Calculated properties

r2SCAN-D4 on a saddle from the learned potential OrbMol-v2 run on gas-phase protolysis NbH3Cp2 + HCl → NbH3CpCl + CpH (remark: not checked against measurements; DFT didn't confirm this saddle) finished: singlet TS electronic energy with respect to the isolated reactants = 153.7 kJ mol⁻¹
optB86b-vdW on r2SCAN geometries run on tetragonal WSi₂ (tungsten disilicide) [#139], vacancy-mediated migration of Fe, substitutional on the W site, paired with a W vacancy, chemical potentials limited by the elemental phases or spontaneous vacancy formation, competing compounds neglected (remark: the same calculation in r2SCAN missed its lab check; may not be converged with the cell's size; an upper bound; diffusion in real samples may be far faster) finished: W-rich activation energy for diffusion via equilibrium vacancies = 9.29 eV, Si-rich activation energy for diffusion via equilibrium vacancies = 8.37 eV
r2SCAN ΔSCF run on bixbyite indium oxide, nearest-neighbor Mg_In–Zn_In pair, charge 0, on the In site with 6 O at 2.13 to 2.23 Å, atom: Zn with 5 O at 1.99 to 2.20 Å, part of the defect (remark: such values missed their lab check, which had only other elements) finished: Zn 2p BE shift referenced to the zinc-on-indium defect with charge -1 = 0.40 eV, initial-state component of the Zn 2p XPS chemical shift, referenced to zinc substituting for indium in the -1 charge state = 0.53 eV, final-state component of the Zn 2p CLS (vs. Zn_In with q = -1) = -0.13 eV
r2SCAN+rVV10 run on rutile TiO2 with 1 Ga for Ti and 1 Sb for Ti in 16 formula units, lowest arrangement found, stress-free, space group Fmm2 (remark: not checked against measurements) finished: effective CN of Sb atoms = 6, maximum displacement d_max of Sb from its ideal site = 0.01 Å, mean bond distance around Ga = 1.973 Å, length of the shortest bond to any gallium atom = 1.962 Å, effective CN of Ga atoms = 6, maximum displacement d_max of Ga from its ideal site = 0.02 Å
RPBE//rev-vdW-DF2 run on Al(hfac) adsorbed on Rh(100), hfac: hexafluoroacetylacetonate (remark: the same calculation in rev-vdW-DF2 missed its lab check) finished: ΔEf (vs. Al(s), H₂O(g), CH₄(g), HF(g), H₂(g)) = 9.50 eV
RPBE run on Mg at the coincidence interface of Mo(110) with N-terminated TiN(111), one solute atom per 0.98 nm², matched at 14:13 surface cells, rotated by 0.8°, TiN strained by 0.2% and -2.7% (remark: the same calculation in r2SCAN missed its lab check; an idealized interface, with no sites tried inside the TiN; the fracture surfaces are metastable) finished: ΔW_sep per solute atom (Rice-Wang), solute on the Mo fracture surface, negative for embrittlement = -0.76 eV
rev-vdW-DF2 with HSE06 band edges run on tausonite (strontium titanate), Ba_Sr, chemical potentials referenced to the elemental phases (remark: not checked against measurements) finished: defect formation enthalpy with the Fermi energy at midgap = 0.25 eV, favored charge state for the Fermi level at the gap center = 0.00 e
r2SCAN+rVV10 run on β-ZrF₄(100) slab with one ZrF₄ unit added, added Zr atom (originally bonded to 6 F) carrying 2 THF, surface unit cell of 1.54 nm² (remark: a state may be metastable) finished: Bader net atomic charge (NAC) of Zr = 2.86 e, total Bader charge on the ligands = 0.26 e, outward atomic displacement of Zr = 0.09 Å, shortest zirconium–surface bond length = 2.05 Å, number of bonds still linking the Zr atom to the surface = 4
PBEsol run on B1 CaO with 2 substitutional Be on the Ca sublattice per 16-formula-unit supercell, single stress-free SQS, space group P1̄, pseudocubic axes a ≤ b ≤ c, single-domain response at 0 K and constant strain (remark: not checked against measurements) finished: dielectric constant along c between fields of ±1 MV/cm = 13.9, induced polarization along c at 1 MV/cm = 1.14 μC cm⁻², stored energy density U under an electric field of 1 MV/cm along c = 0.57 J/cm³
r2SCAN+rVV10 run on biaxially strained H-passivated Si(001)-2×1 (ε = −3.0%), neutral S atom on Si's site, 2.22 nm² surface cell (remark: a carrier lies partly on the slab's underside) finished: mean length of the S atom's bonds to the host (in the fourth atomic layer (under a dimer row)) = 2.39 Å, mean length of the S atom's bonds to the host (in the sixth atomic layer) = 2.41 Å, mean length of the S atom's bonds to the host (in the ninth atomic layer) = 2.41 Å
LAK on r2SCAN geometries run on amorphous oxide with a metal composition of In:Ga:Zn = 1:1:2, O atom (bonded to 4 Zn; 3.33 Å from the defect) at interstitial H (charge -1; as a hydroxyl; nearest metals Zn at 2.4 Å, Zn at 2.5 Å, Zn at 2.5 Å, Ga at 2.5 Å and Zn at 2.9 Å) (remark: such values missed their lab check; a learned potential made the glass; it may ionize in a larger cell; metals trap two of the electrons, and in HSE06 such forms are almost never as stable as charge +1) finished: ¹⁷O quadrupolar coupling constant C_Q = 1.51 MHz
a mean-field microkinetic model on r2SCAN+rVV10//rev-vdW-DF2 (worse than guessing on published processes) run on thermal ALD of NiAl on Al/Ni-terminated NiAl(110) from NiCp(NO), then Al(CH3)3, doses: 10 Pa for 2 s then 100 Pa for 10 s, with 5 s purges (remark: this model missed its lab check; the model has no sink for the precursor's carbon, so any that stays limits growth; no growth of NiAl, with solid C favoured; that may be false, as this functional puts deposition too far uphill; not yet steady) finished: net Al deposition per ALD cycle at 400 °C = 0.50 atoms/nm², net Ni deposition per ALD cycle at 400 °C = 0.00 atoms/nm²